Simulation summary

ScTaO4 (#115), cell parameters taken from YTaO4 / PBEsol / calculated energy gap: 2.59 eV